DFT results

[optPBE-vdW] Pd12AgSn3 (P4/mmm), Sb substituting for Sn (site 1 of 2), 1 in 6: N(E) within ~0.4 eV of EF = 0.679 states/eV per atom
[HSE06] RuRh4 (C2/m): N(E) within ~0.4 eV of EF = 0.916 states/eV per atom
[HSE06] chromium nitride (I4/mmm, no. 139): N(E) within ~0.4 eV of EF = 0.001 states/eV per atom, highest spin magnetic moment among all atomic sites = 2.542 μ_B [experiment: CrN (phase not stated): ordered moment = 2.36 μB (for Cr, 4.2 K, low-temperature distorted phase, neutron diffraction)]
[WC] ordered Mg3In0.5Al0.5 (P4/mmm, no. 123), silver at the magnesium position (Ag(Mg)) (next to 2 Al, 2 In and 8 Mg), doped with 4.17% silver: N(E) within ~0.4 eV of EF = 0.398 states/eV per atom
[r2SCAN+SOC] Ba2Au3InGa4 (P-4m2, no. 115), neutral gallium-on-gold antisite defect (Ga(Au)) (5-fold site), supercell of 30 atoms: N(E) within ~0.4 eV of EF = 0.441 states/eV per atom
[r2SCAN+rVV10] Co2FeSi (Fm-3m, no. 225), nickel at the silicon position (Ni(Si)), 1/8 substitution: N(E) within ~0.4 eV of EF = 0.339 states/eV per atom, spin polarisation of the electronic states near the Fermi level = -1.71 %, net magnetic moment of the simulation cell (spin only) = 45.72 μ_B, highest spin magnetic moment among all atomic sites = 3.043 μ_B
[PBEsol] alpha-Sr2VO4: N(E) within ~0.4 eV of EF = 0.295 states/eV per atom, spin polarisation of the electronic states near the Fermi level = 70.39 %, highest spin magnetic moment among all atomic sites = 0.643 μ_B
[r2SCAN] LaRh6In5 (Cmmm, no. 65): N(E) within ~0.4 eV of EF = 0.372 states/eV per atom
[PBEsol] Y2VIr3 (R-3m, no. 166), molybdenum at the vanadium position (Mo(V)), 1/4 substitution: N(E) within ~0.4 eV of EF = 0.592 states/eV per atom
[LDA] MgIrGe (P-62m, no. 189), aluminum at the germanium position (Al(Ge)) (next to 3 Ir and 6 Mg), 1/9 substitution: N(E) within ~0.4 eV of EF = 0.336 states/eV per atom
[r2SCAN] ZrNb3Fe8 (R3m), Ti substituting for Zr, 1 in 4 (remark: doubtful): N(E) within ~0.4 eV of EF = 0.861 states/eV per atom, spin polarisation of the electronic states near the Fermi level = 22.56 %, net magnetic moment of the simulation cell (spin only) = 66.52 μ_B, highest spin magnetic moment among all atomic sites = 2.571 μ_B
[HISS] HfSbTe (C2/m, no. 12), neutral hafnium monovacancy (V(Hf)), supercell of 30 atoms: N(E) within ~0.4 eV of EF = 0.240 states/eV per atom
[optB86b-vdW] HfMoGe (Pnma): N(E) within ~0.4 eV of EF = 0.468 states/eV per atom
[r2SCAN-L] Ba3Fe2SnO9 (P4/mmm, no. 123), neutral barium monovacancy (V(Ba)) (site 1 of 2), supercell of 30 atoms: N(E) within ~0.4 eV of EF = 0.294 states/eV per atom, highest spin magnetic moment among all atomic sites = 2.820 μ_B
[HSE06] MnFe2Si (Fm-3m, no. 225) (remark: doubtful: the run may have ended in a false, metastable or unconverged electronic or spin state): N(E) within ~0.4 eV of EF = 0.616 states/eV per atom, spin polarisation of the electronic states near the Fermi level = -50.44 %, highest spin magnetic moment among all atomic sites = 2.886 μ_B
[v2-sregTM] Cu6ZnGa (P-6m2, no. 187), palladium at the copper position (Pd(Cu)) (site 1 of 2), 1/18 substitution: N(E) within ~0.4 eV of EF = 0.287 states/eV per atom
[PBEsol] Ti5Ge3N (P63/mcm, no. 193), neutral nitrogen monovacancy (V(N)), supercell of 36 atoms: N(E) within ~0.4 eV of EF = 0.621 states/eV per atom
[HSE06] Sr6ZnIn (C2/m, no. 12) (remark: doubtful: the average over energy may be far from the value at the Fermi level itself, and can even change the other way): N(E) within ~0.4 eV of EF = 0.724 states/eV per atom
[HSEsol] Au4In3Sn3Sb2 (Cm): N(E) within ~0.4 eV of EF = 0.344 states/eV per atom
[LDA] beta-molybdenum diboride, magnesium at the molybdenum position (Mg(Mo)), 1/8 substitution: N(E) within ~0.4 eV of EF = 0.235 states/eV per atom
[PBEsol] Zr6PdIn (Pm-3, no. 200), neutral zirconium-on-indium antisite defect (Zr(In)), supercell of 32 atoms: N(E) within ~0.4 eV of EF = 1.130 states/eV per atom
[HSE12] Ca2LaIn9 (P4/mmm, no. 123), strontium at the calcium position (Sr(Ca)), 1/4 substitution: N(E) within ~0.4 eV of EF = 0.407 states/eV per atom
[PBEsol] Ni8N (Fm-3m, no. 225), cobalt at the nickel position (Co(Ni)) (13-fold site), 1/32 substitution: N(E) within ~0.4 eV of EF = 1.486 states/eV per atom, spin polarisation of the electronic states near the Fermi level = -35.19 %, net magnetic moment of the simulation cell (spin only) = 10.68 μ_B, highest spin magnetic moment among all atomic sites = 1.236 μ_B
[r2SCAN] RuPt14Pd (P4/mmm, no. 123), neutral ruthenium-on-platinum antisite defect (Ru(Pt)) (site 1 of 5), supercell of 32 atoms: N(E) within ~0.4 eV of EF = 1.402 states/eV per atom